{"compound": "one Ti adatom at the A step of Al(111), the step with a square microfacet", "method": "transition-state theory on RPBE with r²SCAN+rVV10's prefactor", "remark": "the same calculation in r2SCAN+rVV10 missed its lab check on barriers; the adatom is metastable, as it's lower once it enters or rearranges the surface; the prefactor is assumed, and may be tenfold off; only a scale, as the barrier is under 3 kT", "rate constant k(25 °C) per path for descent of the step by the exchange mechanism [s⁻¹]": 1.8e+12, "rate constant k(100 °C) per path for descent of the step by the exchange mechanism [s⁻¹]": 2e+12, "rate constant k(250 °C) per path for descent of the step by the exchange mechanism [s⁻¹]": 2.3e+12, "rate constant k(400 °C) per path for descent of the step by the exchange mechanism [s⁻¹]": 2.4e+12}
{"compound": "m-hafnium dioxide", "system": "copper–lutetium complex (Cu_i–Lu_Hf), charge +1, spin 1/2, about C1 symmetry, nucleus: Cu with 4 O at 1.90 to 1.92 Å and 2 Hf at 2.55 Å, part of the defect and with the most spin", "method": "PBEsol on HSE06 geometries", "remark": "transition-metal guests' couplings missed their lab check; the orbital term is left out, and may be large", "anisotropic part (A∥ − A_iso)/2 of the ⁶³Cu hyperfine interaction [MHz]": -202}